Computed values

| Crystal | Case | Theory | Remark | Result |
|---|---|---|---|---|
| oxygen interstitial (O_i) in low-density amorphous InGaZnO4, density 5.24 g/cc | charge 0, as a peroxide ion, with O bonded to Ga at 1.93 Å, In at 2.14 Å, and O bonded to In at 2.24 Å, Zn at 2.31 Å, In at 2.31 Å | DFT-r2SCAN | a learned potential made the glass | length of the O-O bond 1.450 angstrom; highest harmonic wavenumber of the defect with the host atoms frozen 940 cm^-1; Bader charge averaged over those O atoms -0.71 e |
| isolated Cu adatom on 1 ML pseudomorphic Pd/Cu(111) | - | r²SCAN+rVV10 | not checked against measurements; the adatom is metastable, as it's lower once it enters or rearranges the surface; a lower route may have been missed; the adatom is partly embedded, or the surface buckles under it; the added element's arrangement is assumed | lowest-barrier direction's hop activation energy 0.240 eV |
| indium gallium oxide (amorphous, 1 In per 2 Ga) | Ga atom (bonded to 4 O at 1.81 to 1.88 Å) (the lower in coupling of 2 such), non-defective cell, melt-quench realization 1 | r²SCAN with semicore states | such values missed their lab check; a learned potential made the glass | quadrupole interaction constant C_Q of the ⁷¹Ga nucleus -13.2 MHz |
| amorphous In-Ga-Zn-O (In:Ga:Zn = 5:1:3) | O atom (bonded to 2 In and 2 Zn; 3.46 Å from the defect) at an O vacancy (charge 0; the missing O was bonded to 2 In and 2 Zn; nearest metals Zn at 1.7 Å, Zn at 1.8 Å, In at 2.4 Å, In at 2.7 Å and Zn at 2.7 Å) | DFT-r2SCAN | not checked against measurements; a learned potential made the glass; with the core hole its sign may differ | initial-state contribution to the O 1s binding energy shift from the average over O atoms in the defect-free film 0.01 eV; defect-induced initial-state shift in the O 1s binding energy of the same atom -0.10 eV |